DFT results

With r2SCAN meta-GGA, we obtain for the AlGaN2(10-10)/TiSi2 interface an interface energy of 0.36 J/m². Calculations on Cu(111) on W5Si3(101) (W5Si3 structure) with r²SCAN+rVV10 yield an interfacial work of separation of 3.49 J/m², an effective work of adhesion min(W_sep, 2γ_metal) of 3.49 J/m², a contact angle (CA) of 28 degrees and a metal–substrate distance of 1.86 Å. With r²SCAN+rVV10 with HSE06 band edges, we obtain for orthorhombic CaB2O4(001) with a rhombohedral RbHoS2(10-14) overlayer (remark: 4f levels left out) a valence band lineup (RbHoS2 measured from CaB2O4) of 2.55 eV and a conduction band lineup (RbHoS2 measured from CaB2O4) of -1.52 eV. Calculations on the Ga2AsP(001)/Pd2Ga interface with r2SCAN meta-GGA yield an interface energy of 0.92 J/m². Calculations on Ba on InP(110) with r²SCAN with HSE06 band edges (remark: this method failed a lab check: a barrier's change between two contacts on one III–V crystal; this method failed a lab check: a barrier's change between two nitrides or other such compounds on Si or Ge) yield an n-type SBH of 0.12 eV and a p-type SBH of 1.21 eV. With r²SCAN+rVV10, we obtain for a L21 Co2FeAl(110)/tetragonal ZnSnP2(110) junction (remark: this method failed a lab check: work of separation) an interfacial work of separation of 2.62 J/m². Calculations on the Si(001)/Gd3Si5 interface, with segregated P with r²SCAN with HSE06 band edges (remark: this method failed its lab check; 4f levels left out) yield an n-type SBH of 0.36 eV and a p-type SBH of 0.76 eV. With r²SCAN+rVV10, we obtain for Ti(0001) bonded to ZrSi(210) (FeB structure) a metal–substrate distance of 1.93 Å. Calculations on an orthorhombic Pt2Ge3(100)/pyrite-type PdAs2(110) junction with r²SCAN+rVV10 yield an interfacial work of separation of 2.12 J/m², a shortest interfacial contact distance of 2.43 Å and a contact potential difference Φ(Pt2Ge3) − Φ(PdAs2) of -0.18 eV. Calculations on crystalline CdTi on Al2O3, with 2 O/nm² at the interface with r2SCAN meta-GGA (remark: a learned potential made the glass; this method failed its lab check) yield an effective work function of 3.879 eV. With r²SCAN+rVV10, we obtain for cubic CuCl(100) with a tetragonal ZnSiAs2(100) overlayer, lattice match 2 (remark: this method missed its lab check) a valence band lineup (ZnSiAs2 measured from CuCl) of -0.05 eV and a conduction band lineup (ZnSiAs2 measured from CuCl) of 0.39 eV. Calculations on an orthorhombic Sr3Sn2O7(100)/orthorhombic SiS2(010) junction with r²SCAN+rVV10 yield an interfacial work of separation of 0.27 J/m², a shortest interfacial contact distance of 3.28 Å and a potential step due to the interface dipole of 0.08 eV. With r²SCAN+rVV10, we obtain for P4132 Mo3Al2C(110) on Fm-3m HfO2(110) (remark: this method failed a lab check: work of separation) an interfacial work of separation of 2.17 J/m². With HSE06 hybrid DFT, we obtain for substitutional Ga on the Si site at the C54-TiSi2(111)/Si(001) interface (1.12·10¹⁴ at./cm²) (remark: an idealized interface; the same calculation in r2SCAN failed its lab check) an energy with respect to the main interfacial site when replacing Si in the silicon interior of 1.18 eV, an energy difference ΔE (substitutional site in the 3rd Si atomic plane minus main interfacial site) of 0.37 eV, an energy change on moving the impurity from the main interface site to a substitutional site in the second atomic layer of Si of 0.06 eV, a relative energy when substituting for Si in the first Si atomic layer (main interface site = 0) of 0.00 eV and an E(X_Si, bulk C54-TiSi2) − E(main interface site) of 0.80 eV. With r²SCAN with HSE06 band edges, we obtain for largely disordered Hf3Ir on amorphous HfSiO4 with 7 O/nm² between them (remark: a learned potential made the glass; doubtful) a p-type SBH of 5.105 eV. With r²SCAN with HSE06 band edges, we obtain for crystalline Pt3W on ZrO2, with 2 O/nm² at the interface (remark: a learned potential made the glass; doubtful) a p-type SBH of 2.838 eV.